First-principles data

According to r2SCAN, orthorhombic Ti3Ta2MoB4 (111) (Amm2) has an E_surf of 3.3 J m-2.